Task: estimate the PBEsol result for Hg$_8$STe$_7$ (Pmmm, #47).
Answer: formation energy per atom -0.05 eV/atom

Task: estimate the PET-MAD-S 1.6 (machine-learned potential) result for PdNiSi$_2$ (P4mm, #99) (at 3 GPa) (remark: without LO-TO splitting).
Answer: top zone-centre optical mode 406 cm^-1

Task: estimate the PBE result for HgGeAsBi (R3m, #160) (remark: doubtful).
Answer: unit-cell parameter c 23.30 Å

Q: What does PET-OMat-S (machine-learned potential) give for SnGe$_2$Si$_3$N$_8$ (Pm, #6)?
A: The cell volume per atom is 12.2 Å³ per atom.

Task: estimate the vdW-DF-cx result for In$_2$PSb (P$\bar{4}$m2, #115).
Answer: polycrystalline shear modulus in the Voigt-Reuss-Hill approximation 23.14 GPa, modulus of elasticity (Hill average) 60.17 GPa, C$_{11}$ 87.06 GPa, C$_{12}$ 24.25 GPa, C$_{13}$ 39.52 GPa and C$_{33}$ 71.42 GPa

Task: estimate the HSE06@PBE result for SnGeSi$_{14}$ (P$\bar{4}$2m, #111) (-0.8% biaxial strain in the (001) plane).
Answer: calculated minimum direct band gap 0.815 eV

Q: What does PET-MAD-S 1.6 (machine-learned potential) give for In$_2$GaP$_2$As (P3m1, #156)?
A: The formation energy per atom is -0.40 eV/atom.

Task: estimate the r2SCAN result for antifluorite dimagnesium germanide.
Answer: cell volume per atom 21.4 Å³ per atom